Computed values

Q: What does DFT-r2SCAN give for monoclinic ZnSr2NAs (010) in P21/m (6.0 Å film)?
A: The surface energy is 1.0 J/m2.